DFT results

At the r2SCAN+rVV10 level, Cu2P2Th (0001) (space group P-3m1) shows an ionization potential (IP) of 4.55 eV.
At the VASP (PBE) and PyCCE level, the negatively charged NV center in diamond with back-site silicon, a strain of (0%, 0%, +1%) and isotopic abundances of 0.8% ¹³C and 10% ²⁹Si shows an isotropic hyperfine coupling of ¹³C at C1 of 102 MHz, a mean number of nuclear memory spins per centre of 0.325, a Ramsey dephasing time of 2.97 µs and a T_2 (Hahn echo) of 1.23 ms.
At the PBE level, GeVZr (001) (space group P4/nmm) shows a γ_surf of 1.96 J m-2.
At the r2SCAN level, Cu4Ge4Y3 (space group Immm) shows a cell volume per atom of 17.5 Å^3/atom.